Computed values

Ga15SbN16 (P3m1) by HSE06 with spin-orbit coupling -> SOC-induced band gap narrowing (HSE06) 0.00 eV